Calculated properties

We ran DFT-HSE06 on La₂YLuO₄Te₂ (Amm2, #38) and found that its mean separation ⟨d⟩ between lutetium and its 4 closest neighbors is 2.215 Å.